Relaxed structures from a DFT study of these cases, among others:
- the reaction 1/2 O2(g) → O(surface) on initially bare Al(100), after adsorbing 0.8 O per nm²
- the reaction O(g) → O(surface) on initially bare Al(100), after adsorbing 0.8 O per nm²
- the reaction H2O(g) → O(surface) + H2(g) on initially bare Al(100), after adsorbing 0.8 O per nm²
- the removal of one surface atom as Al(g) on initially bare Al(100), after adsorbing 0.8 O per nm²
- the removal of one surface atom as AlO(g) on initially bare Al(100), after adsorbing 0.8 O per nm²
- the removal of one surface atom as Al(g) on bare Al(100)
- the reaction 1/2 O2(g) → O(surface) on initially bare Al(100), after adsorbing 3.1 O per nm²
- the reaction O(g) → O(surface) on initially bare Al(100), after adsorbing 3.1 O per nm²

They can include metastable forms and reference structures, such as a clean host or a free molecule. Learned potentials proposed many of the starting structures, and made any amorphous part.

The surface at one coverage (Al80O), relaxed in r2SCAN+rVV10 with the first 32 atoms held:
81
Lattice="11.281 0 0 0 11.281 0 0 0 27" pbc="T T F"
Al 1.41 1.41 2
Al 4.23 1.41 2
Al 7.051 1.41 2
Al 9.871 1.41 2
Al 1.41 4.23 2
Al 4.23 4.23 2
Al 7.051 4.23 2
Al 9.871 4.23 2
Al 1.41 7.051 2
Al 4.23 7.051 2
Al 7.051 7.051 2
Al 9.871 7.051 2
Al 1.41 9.871 2
Al 4.23 9.871 2
Al 7.051 9.871 2
Al 9.871 9.871 2
Al 0 0 3.994
Al 2.82 0 3.994
Al 5.641 0 3.994
Al 8.461 0 3.994
Al 0 2.82 3.994
Al 2.82 2.82 3.994
Al 5.641 2.82 3.994
Al 8.461 2.82 3.994
Al 0 5.641 3.994
Al 2.82 5.641 3.994
Al 5.641 5.641 3.994
Al 8.461 5.641 3.994
Al 0 8.461 3.994
Al 2.82 8.461 3.994
Al 5.641 8.461 3.994
Al 8.461 8.461 3.994
Al 1.404 1.415 5.96
Al 4.24 1.408 5.988
Al 7.045 1.408 6.027
Al 9.853 1.41 5.995
Al 1.41 4.23 5.951
Al 4.248 4.23 5.982
Al 7.065 4.23 6.023
Al 9.866 4.23 5.99
Al 1.404 7.046 5.96
Al 9.853 7.05 5.996
Al 4.241 7.052 5.988
Al 7.045 7.052 6.027
Al 1.405 9.871 5.96
Al 4.251 9.871 5.997
Al 7.058 9.87 6.021
Al 9.851 9.87 5.99
Al 2.818 2.817 7.935
Al 2.821 5.643 7.933
Al 2.81 8.463 7.946
Al 2.81 11.278 7.946
Al 0.007 0.003 7.964
Al 5.632 -0.001 8.049
Al 0.014 2.832 7.962
Al 5.64 2.829 8.046
Al 0.016 5.627 7.965
Al 5.64 5.631 8.046
Al 0.007 8.457 7.964
Al 5.632 8.462 8.049
Al 8.463 8.469 8.047
Al 8.463 11.271 8.047
Al 8.475 2.817 8.062
Al 8.476 5.644 8.063
Al 4.072 1.407 10.048
Al 9.941 4.229 10.049
Al 4.074 7.059 10.048
Al 7.07 1.41 10.091
Al 10.058 1.409 10.084
Al 6.944 4.23 10.112
Al 10.062 7.049 10.085
Al 7.071 7.051 10.091
Al 4.053 9.874 10.07
Al 7.054 9.871 10.092
Al 10.056 9.87 10.075
Al 3.852 4.233 10.196
Al 1.352 2.704 10.333
Al 1.365 5.776 10.332
Al 1.428 8.5 10.344
Al 1.429 11.261 10.344
O 2.107 4.237 10.974

The surface at one coverage (Al80O), relaxed in r2SCAN+rVV10 with the first 32 atoms held:
81
Lattice="11.281 0 0 0 11.281 0 0 0 27" pbc="T T F"
Al 1.41 1.41 2
Al 4.23 1.41 2
Al 7.051 1.41 2
Al 9.871 1.41 2
Al 1.41 4.23 2
Al 4.23 4.23 2
Al 7.051 4.23 2
Al 9.871 4.23 2
Al 1.41 7.051 2
Al 4.23 7.051 2
Al 7.051 7.051 2
Al 9.871 7.051 2
Al 1.41 9.871 2
Al 4.23 9.871 2
Al 7.051 9.871 2
Al 9.871 9.871 2
Al 0 0 3.994
Al 2.82 0 3.994
Al 5.641 0 3.994
Al 8.461 0 3.994
Al 0 2.82 3.994
Al 2.82 2.82 3.994
Al 5.641 2.82 3.994
Al 8.461 2.82 3.994
Al 0 5.641 3.994
Al 2.82 5.641 3.994
Al 5.641 5.641 3.994
Al 8.461 5.641 3.994
Al 0 8.461 3.994
Al 2.82 8.461 3.994
Al 5.641 8.461 3.994
Al 8.461 8.461 3.994
Al 1.404 1.399 5.985
Al 4.24 1.422 5.998
Al 7.041 1.402 5.998
Al 9.862 1.413 5.999
Al 1.419 4.225 5.972
Al 4.231 4.247 6
Al 7.053 4.223 5.999
Al 9.862 4.223 5.972
Al 7.039 7.045 5.986
Al 1.417 7.058 5.969
Al 4.227 7.055 5.991
Al 9.865 7.061 5.972
Al 1.414 9.868 5.991
Al 4.251 9.892 6.001
Al 7.062 9.882 5.998
Al 9.887 9.872 6
Al 11.254 5.614 7.881
Al 2.815 0.03 8.024
Al 5.652 0.013 8.017
Al 2.812 2.827 7.974
Al 5.633 2.823 8.025
Al 8.446 2.806 8.003
Al 11.278 2.813 8.011
Al 5.631 5.634 8.008
Al 8.453 5.638 8.012
Al 2.852 8.493 7.957
Al 5.669 8.457 8.024
Al 8.467 8.454 7.975
Al 8.462 11.275 8.025
Al 11.274 11.272 8.007
Al 2.792 5.687 8.058
Al 0.046 8.434 8.058
Al 9.761 4.119 10.044
Al 9.906 1.294 10.079
Al 4.221 1.386 10.077
Al 7.07 1.429 10.075
Al 1.424 1.777 10.145
Al 4.038 4.204 10.09
Al 6.936 4.264 10.078
Al 4.569 6.988 10.137
Al 7.408 7.064 10.143
Al 9.845 9.679 10.091
Al 4.197 9.839 10.054
Al 7.026 9.862 10.076
Al 1.345 10.22 10.14
Al 1.207 4.751 10.228
Al 10.387 6.848 10.227
Al 2.013 7.662 10.39
O 0.807 6.451 10.94

The surface at one coverage (Al80O4), relaxed in r2SCAN+rVV10 with the first 32 atoms held:
84
Lattice="11.281 0 0 0 11.281 0 0 0 27" pbc="T T F"
Al 1.41 1.41 2
Al 4.23 1.41 2
Al 7.051 1.41 2
Al 9.871 1.41 2
Al 1.41 4.23 2
Al 4.23 4.23 2
Al 7.051 4.23 2
Al 9.871 4.23 2
Al 1.41 7.051 2
Al 4.23 7.051 2
Al 7.051 7.051 2
Al 9.871 7.051 2
Al 1.41 9.871 2
Al 4.23 9.871 2
Al 7.051 9.871 2
Al 9.871 9.871 2
Al 0 0 3.994
Al 2.82 0 3.994
Al 5.641 0 3.994
Al 8.461 0 3.994
Al 0 2.82 3.994
Al 2.82 2.82 3.994
Al 5.641 2.82 3.994
Al 8.461 2.82 3.994
Al 0 5.641 3.994
Al 2.82 5.641 3.994
Al 5.641 5.641 3.994
Al 8.461 5.641 3.994
Al 0 8.461 3.994
Al 2.82 8.461 3.994
Al 5.641 8.461 3.994
Al 8.461 8.461 3.994
Al 9.864 4.227 5.946
Al 1.415 1.398 5.988
Al 4.224 1.404 6.028
Al 7.024 1.412 5.987
Al 9.871 1.406 5.959
Al 1.423 4.229 5.966
Al 4.224 4.222 6.028
Al 7.026 4.234 6.011
Al 7.029 7.046 6.001
Al 1.424 7.067 5.985
Al 4.232 7.051 6.027
Al 9.877 7.057 5.965
Al 1.413 9.868 5.998
Al 4.24 9.87 6.016
Al 7.032 9.87 5.983
Al 9.888 9.87 5.981
Al 11.258 2.84 7.919
Al 11.278 5.636 7.903
Al 8.442 11.274 7.931
Al 5.645 0.015 8.041
Al 11.275 0.029 8.03
Al 2.785 2.798 8.043
Al 8.456 2.821 7.968
Al 2.796 5.657 8.033
Al 8.487 5.651 7.988
Al 2.827 8.475 8.022
Al 5.646 8.461 8.037
Al 8.451 8.457 7.952
Al 11.262 8.458 8.045
Al 2.816 11.248 8.03
Al 5.618 2.823 8.08
Al 5.618 5.627 8.065
Al 1.507 1.291 10.134
Al 4.317 1.387 10.105
Al 4.253 4.227 10.094
Al 7.128 6.997 10.073
Al 1.404 7.126 10.137
Al 4.218 7.072 10.086
Al 4.234 9.87 10.069
Al 7.141 9.854 10.062
Al 7.463 1.407 10.236
Al 1.527 4.18 10.228
Al 1.185 9.867 10.152
Al 7.591 4.249 10.27
Al 9.809 10.988 10.306
Al 10.173 2.732 10.441
Al 9.687 8.362 10.379
Al 10.16 5.79 10.458
O 0.64 2.722 10.946
O 0.661 5.62 10.934
O 9.253 1.303 10.98
O 9.379 4.247 10.975

The surface at one coverage (Al80O8), relaxed in r2SCAN+rVV10 with the first 32 atoms held:
88
Lattice="11.281 0 0 0 11.281 0 0 0 27" pbc="T T F"
Al 1.41 1.41 2
Al 4.23 1.41 2
Al 7.051 1.41 2
Al 9.871 1.41 2
Al 1.41 4.23 2
Al 4.23 4.23 2
Al 7.051 4.23 2
Al 9.871 4.23 2
Al 1.41 7.051 2
Al 4.23 7.051 2
Al 7.051 7.051 2
Al 9.871 7.051 2
Al 1.41 9.871 2
Al 4.23 9.871 2
Al 7.051 9.871 2
Al 9.871 9.871 2
Al 0 0 3.994
Al 2.82 0 3.994
Al 5.641 0 3.994
Al 8.461 0 3.994
Al 0 2.82 3.994
Al 2.82 2.82 3.994
Al 5.641 2.82 3.994
Al 8.461 2.82 3.994
Al 0 5.641 3.994
Al 2.82 5.641 3.994
Al 5.641 5.641 3.994
Al 8.461 5.641 3.994
Al 0 8.461 3.994
Al 2.82 8.461 3.994
Al 5.641 8.461 3.994
Al 8.461 8.461 3.994
Al 1.422 1.391 5.997
Al 4.232 1.409 5.988
Al 7.063 1.391 5.997
Al 9.873 1.409 5.988
Al 1.392 4.225 5.978
Al 4.184 4.243 5.975
Al 7.033 4.225 5.978
Al 9.824 4.243 5.975
Al 1.384 7.061 5.974
Al 4.205 7.075 5.973
Al 7.024 7.061 5.974
Al 9.846 7.075 5.973
Al 1.41 9.873 5.983
Al 4.256 9.888 5.989
Al 7.051 9.873 5.983
Al 9.896 9.888 5.989
Al 5.632 2.796 7.886
Al 11.273 2.796 7.886
Al 5.551 5.63 7.904
Al 11.192 5.629 7.904
Al 2.837 8.499 7.948
Al 8.478 8.499 7.948
Al 2.86 0.002 7.976
Al 8.501 0.002 7.976
Al 2.859 2.847 8.038
Al 8.5 2.847 8.038
Al 2.746 5.679 7.982
Al 8.387 5.679 7.982
Al 0.029 8.456 8.017
Al 5.669 8.456 8.017
Al 0.022 11.278 8.07
Al 5.663 11.278 8.07
Al 1.503 1.467 10.058
Al 7.143 1.467 10.058
Al 1.451 9.906 10.104
Al 7.091 9.906 10.103
Al 2.106 7.283 10.296
Al 7.747 7.283 10.296
Al 4.319 8.993 10.297
Al 9.96 8.993 10.298
Al 4.09 0.39 10.382
Al 9.73 0.39 10.383
Al 2.113 4.409 10.397
Al 7.753 4.409 10.397
Al 4.822 2.94 10.467
Al 10.463 2.941 10.467
Al 4.931 5.916 10.468
Al 10.572 5.916 10.468
O 0.997 3.069 10.935
O 6.637 3.068 10.935
O 3.924 4.449 11.005
O 9.565 4.449 11.005
O 1.104 5.885 10.99
O 6.745 5.885 10.99
O 3.874 7.293 10.966
O 9.515 7.293 10.966

The surface at one coverage (Al80O12), relaxed in r2SCAN+rVV10 with the first 32 atoms held:
92
Lattice="11.281 0 0 0 11.281 0 0 0 27" pbc="T T F"
Al 1.41 1.41 2
Al 4.23 1.41 2
Al 7.051 1.41 2
Al 9.871 1.41 2
Al 1.41 4.23 2
Al 4.23 4.23 2
Al 7.051 4.23 2
Al 9.871 4.23 2
Al 1.41 7.051 2
Al 4.23 7.051 2
Al 7.051 7.051 2
Al 9.871 7.051 2
Al 1.41 9.871 2
Al 4.23 9.871 2
Al 7.051 9.871 2
Al 9.871 9.871 2
Al 0 0 3.994
Al 2.82 0 3.994
Al 5.641 0 3.994
Al 8.461 0 3.994
Al 0 2.82 3.994
Al 2.82 2.82 3.994
Al 5.641 2.82 3.994
Al 8.461 2.82 3.994
Al 0 5.641 3.994
Al 2.82 5.641 3.994
Al 5.641 5.641 3.994
Al 8.461 5.641 3.994
Al 0 8.461 3.994
Al 2.82 8.461 3.994
Al 5.641 8.461 3.994
Al 8.461 8.461 3.994
Al 1.45 1.399 6.001
Al 4.246 1.403 5.974
Al 7.085 1.414 5.971
Al 9.923 1.409 6.032
Al 1.45 4.242 6.001
Al 4.246 4.238 5.974
Al 7.086 4.227 5.971
Al 9.923 4.232 6.032
Al 9.875 7.048 5.98
Al 1.418 7.058 6.003
Al 4.221 7.063 6.003
Al 7.046 7.057 5.971
Al 1.418 9.863 6.003
Al 4.221 9.859 6.003
Al 7.046 9.865 5.971
Al 9.875 9.873 5.98
Al 5.685 0.014 7.903
Al 5.699 2.82 7.891
Al 5.685 5.626 7.903
Al 0.145 2.82 7.969
Al 2.908 2.82 7.97
Al 8.502 2.82 7.98
Al 0.012 5.672 8.002
Al 2.847 5.676 8.01
Al 8.465 5.673 7.959
Al 5.604 8.461 8.021
Al 8.384 8.461 7.962
Al 11.211 8.461 7.953
Al 2.847 11.246 8.01
Al 8.465 11.249 7.96
Al 0.012 11.25 8.002
Al 2.75 8.461 8.055
O 8.666 2.821 9.802
Al 9.543 7.096 10.023
Al 9.543 9.827 10.023
Al 3.462 1.405 10.376
Al 3.462 4.237 10.377
Al 6.959 8.461 10.4
Al 8.889 1.154 10.493
Al 6.3 2.821 10.49
Al 8.889 4.487 10.493
Al 3.308 7.144 10.5
Al 0.676 8.461 10.512
Al 3.308 9.778 10.5
Al 6.14 5.907 10.554
Al 6.14 11.015 10.554
Al 0.557 0.137 10.657
Al 0.557 5.504 10.658
Al 0.489 2.821 10.803
O 1.772 1.463 11.006
O 4.485 2.821 10.964
O 1.772 4.178 11.006
O 4.338 5.713 11.022
O 4.338 11.21 11.022
O 7.058 1.251 11.076
O 7.058 4.391 11.076
O 1.559 6.974 11.125
O 1.559 9.948 11.126
O 10.576 1.414 11.172
O 10.576 4.228 11.172

The surface at one coverage (Al80O16), relaxed in r2SCAN+rVV10 with the first 32 atoms held:
96
Lattice="11.281 0 0 0 11.281 0 0 0 27" pbc="T T F"
Al 1.41 1.41 2
Al 4.23 1.41 2
Al 7.051 1.41 2
Al 9.871 1.41 2
Al 1.41 4.23 2
Al 4.23 4.23 2
Al 7.051 4.23 2
Al 9.871 4.23 2
Al 1.41 7.051 2
Al 4.23 7.051 2
Al 7.051 7.051 2
Al 9.871 7.051 2
Al 1.41 9.871 2
Al 4.23 9.871 2
Al 7.051 9.871 2
Al 9.871 9.871 2
Al 0 0 3.994
Al 2.82 0 3.994
Al 5.641 0 3.994
Al 8.461 0 3.994
Al 0 2.82 3.994
Al 2.82 2.82 3.994
Al 5.641 2.82 3.994
Al 8.461 2.82 3.994
Al 0 5.641 3.994
Al 2.82 5.641 3.994
Al 5.641 5.641 3.994
Al 8.461 5.641 3.994
Al 0 8.461 3.994
Al 2.82 8.461 3.994
Al 5.641 8.461 3.994
Al 8.461 8.461 3.994
Al 1.406 1.403 5.991
Al 4.245 1.409 6.003
Al 7.036 1.409 6.003
Al 9.874 1.403 5.992
Al 1.396 4.217 5.953
Al 4.266 4.214 5.993
Al 7.015 4.215 5.993
Al 9.885 4.217 5.953
Al 1.396 7.064 5.952
Al 4.266 7.067 5.992
Al 7.015 7.066 5.993
Al 9.885 7.064 5.953
Al 1.406 9.878 5.991
Al 4.245 9.871 6.003
Al 7.036 9.871 6.003
Al 9.874 9.878 5.992
Al 2.79 5.641 7.767
Al 8.494 5.641 7.769
Al 2.8 0 7.904
Al 8.479 0 7.905
Al 2.749 2.83 7.907
Al 8.531 2.83 7.909
Al 2.749 8.451 7.907
Al 8.531 8.451 7.908
Al -0.001 0 8.001
Al 5.64 -0.001 8.03
Al 5.64 2.829 8.048
Al 0 2.885 7.973
Al 0 8.395 7.973
Al 5.64 8.451 8.048
Al 0.002 5.64 8.051
Al 5.642 5.64 8.084
O 5.639 1.409 9.146
O 5.639 9.871 9.147
O 5.639 4.229 9.196
O 5.64 7.051 9.196
O 11.278 -0.001 9.831
Al 2.286 5.639 10.316
Al 8.988 5.64 10.32
Al 11.278 4.269 10.361
Al 11.278 7.011 10.361
Al 2.711 -0.001 10.624
Al 8.565 -0.001 10.624
Al 11.278 1.654 10.557
Al 2.727 2.987 10.62
Al 8.549 2.987 10.621
Al 2.727 8.292 10.62
Al 8.549 8.293 10.621
Al 11.278 9.626 10.557
Al 5.638 1.374 10.95
Al 5.638 4.078 10.984
Al 5.638 7.202 10.985
Al 5.638 9.906 10.95
O 1.79 1.484 11.123
O 9.486 1.484 11.124
O 1.79 9.796 11.123
O 9.486 9.796 11.124
O 4.398 -0.001 11.225
O 6.878 -0.001 11.225
O 4.396 2.78 11.249
O 6.88 2.78 11.25
O 4.396 8.499 11.249
O 6.88 8.5 11.25
O 5.637 5.64 11.67

The surface at one coverage (Al80O24), relaxed in r2SCAN+rVV10 with the first 32 atoms held:
104
Lattice="11.281 0 0 0 11.281 0 0 0 27" pbc="T T F"
Al 1.41 1.41 2
Al 4.23 1.41 2
Al 7.051 1.41 2
Al 9.871 1.41 2
Al 1.41 4.23 2
Al 4.23 4.23 2
Al 7.051 4.23 2
Al 9.871 4.23 2
Al 1.41 7.051 2
Al 4.23 7.051 2
Al 7.051 7.051 2
Al 9.871 7.051 2
Al 1.41 9.871 2
Al 4.23 9.871 2
Al 7.051 9.871 2
Al 9.871 9.871 2
Al 0 0 3.994
Al 2.82 0 3.994
Al 5.641 0 3.994
Al 8.461 0 3.994
Al 0 2.82 3.994
Al 2.82 2.82 3.994
Al 5.641 2.82 3.994
Al 8.461 2.82 3.994
Al 0 5.641 3.994
Al 2.82 5.641 3.994
Al 5.641 5.641 3.994
Al 8.461 5.641 3.994
Al 0 8.461 3.994
Al 2.82 8.461 3.994
Al 5.641 8.461 3.994
Al 8.461 8.461 3.994
Al 9.825 1.409 5.919
Al 7.071 4.224 5.942
Al 9.841 4.237 5.908
Al 7.075 7.049 5.945
Al 9.854 7.051 5.924
Al 9.835 9.863 5.898
Al 1.35 1.414 5.982
Al 4.173 1.41 5.987
Al 7.077 1.413 5.987
Al 1.387 4.246 5.969
Al 4.241 4.232 6.015
Al 1.378 7.049 5.991
Al 4.233 7.054 6.008
Al 1.36 9.859 5.972
Al 4.206 9.878 6.01
Al 7.077 9.874 5.962
Al 2.637 0.002 7.967
Al 2.687 2.828 7.951
Al 8.564 2.825 8.003
Al 2.743 5.642 7.954
Al 8.599 5.645 8.036
Al 8.534 8.444 7.966
Al 2.711 8.48 7.963
Al 8.567 11.262 8.022
Al 5.69 1.43 8.182
Al 11.088 4.285 8.245
Al 5.923 7.068 8.25
Al 5.827 9.886 8.222
Al 11.077 1.403 8.288
Al 5.981 4.244 8.267
Al 11.078 7.084 8.321
Al 11.069 9.821 8.254
O 2.761 1.419 9.127
O 2.85 4.229 9.116
O 2.864 7.061 9.101
O 2.798 9.887 9.141
O 5.464 0.019 9.245
O 5.478 2.837 9.247
O 5.493 5.653 9.249
O 5.471 8.477 9.253
O 0.021 1.411 10.097
Al 8.522 4.313 10.516
Al 8.509 6.976 10.48
Al 8.515 1.44 10.64
Al 8.479 9.88 10.594
Al 11.216 3.073 10.746
Al 0.052 5.702 10.694
Al 11.219 8.446 10.771
Al 11.229 11.061 10.825
Al 2.676 1.429 10.912
Al 2.792 4.238 10.897
Al 2.814 7.069 10.881
Al 2.746 9.877 10.931
Al 5.599 0.02 11.062
Al 5.623 2.827 11.064
Al 5.656 5.651 11.069
O 9.358 8.421 11.124
Al 5.639 8.475 11.072
O 9.42 2.895 11.219
O 6.865 4.231 11.22
O 6.868 7.063 11.216
O 6.83 9.896 11.239
O 6.834 1.421 11.257
O 1.866 5.664 11.281
O 1.837 8.438 11.329
O 9.408 11.278 11.253
O 4.381 1.432 11.41
O 1.768 2.882 11.357
O 4.423 9.883 11.447
O 1.785 11.272 11.401
O 4.451 4.243 11.455
O 4.465 7.06 11.454

The surface at one coverage (Al80O32), relaxed in r2SCAN+rVV10 with the first 32 atoms held:
112
Lattice="11.281 0 0 0 11.281 0 0 0 27" pbc="T T F"
Al 1.41 1.41 2
Al 4.23 1.41 2
Al 7.051 1.41 2
Al 9.871 1.41 2
Al 1.41 4.23 2
Al 4.23 4.23 2
Al 7.051 4.23 2
Al 9.871 4.23 2
Al 1.41 7.051 2
Al 4.23 7.051 2
Al 7.051 7.051 2
Al 9.871 7.051 2
Al 1.41 9.871 2
Al 4.23 9.871 2
Al 7.051 9.871 2
Al 9.871 9.871 2
Al 0 0 3.994
Al 2.82 0 3.994
Al 5.641 0 3.994
Al 8.461 0 3.994
Al 0 2.82 3.994
Al 2.82 2.82 3.994
Al 5.641 2.82 3.994
Al 8.461 2.82 3.994
Al 0 5.641 3.994
Al 2.82 5.641 3.994
Al 5.641 5.641 3.994
Al 8.461 5.641 3.994
Al 0 8.461 3.994
Al 2.82 8.461 3.994
Al 5.641 8.461 3.994
Al 8.461 8.461 3.994
Al 1.438 1.412 5.976
Al 4.202 1.412 5.976
Al 7.079 1.412 5.976
Al 9.843 1.412 5.976
Al 1.438 4.232 5.976
Al 4.202 4.232 5.976
Al 7.079 4.232 5.976
Al 9.843 4.232 5.976
Al 1.438 7.053 5.976
Al 4.202 7.053 5.976
Al 7.079 7.053 5.976
Al 9.843 7.053 5.976
Al 1.438 9.873 5.976
Al 4.202 9.873 5.976
Al 7.079 9.873 5.976
Al 9.843 9.873 5.976
Al 0 0.004 7.801
Al 5.641 0.004 7.801
Al 0 2.824 7.801
Al 5.641 2.824 7.801
Al 0 5.644 7.801
Al 5.641 5.645 7.801
Al 0 8.465 7.801
Al 5.641 8.465 7.801
Al 2.82 1.419 8.211
Al 8.46 1.419 8.211
Al 2.819 4.24 8.211
Al 8.461 4.24 8.211
Al 2.82 7.06 8.211
Al 8.46 7.06 8.211
Al 2.819 9.88 8.211
Al 8.46 9.88 8.211
O 2.82 0.009 9.326
O 8.46 0.009 9.326
O 2.82 2.829 9.326
O 8.46 2.829 9.326
O 2.82 5.649 9.326
O 8.46 5.649 9.326
O 2.82 8.469 9.326
O 8.46 8.469 9.326
O -0.001 0.006 9.64
O 5.64 0.006 9.64
O -0.001 2.826 9.64
O 5.64 2.826 9.64
O -0.001 5.647 9.64
O 5.64 5.647 9.64
O -0.001 8.467 9.64
O 5.64 8.467 9.64
Al -0.001 1.416 10.689
Al 5.64 1.416 10.688
Al -0.001 4.237 10.689
Al 5.64 4.237 10.688
Al -0.001 7.057 10.689
Al 5.64 7.057 10.688
Al -0.001 9.877 10.689
Al 5.64 9.877 10.688
Al 2.82 0.008 11.156
Al 8.46 0.008 11.156
Al 2.82 2.828 11.156
Al 8.46 2.828 11.156
Al 2.82 5.648 11.156
Al 8.46 5.648 11.156
Al 2.82 8.468 11.156
Al 8.46 8.468 11.156
O 1.596 1.417 11.456
O 4.044 1.417 11.456
O 7.236 1.417 11.456
O 9.684 1.417 11.456
O 1.596 4.238 11.456
O 4.044 4.238 11.456
O 7.236 4.238 11.456
O 9.684 4.238 11.456
O 1.596 7.058 11.456
O 4.044 7.058 11.456
O 7.236 7.058 11.456
O 9.684 7.058 11.456
O 1.596 9.878 11.456
O 4.044 9.878 11.456
O 7.236 9.878 11.456
O 9.684 9.878 11.456
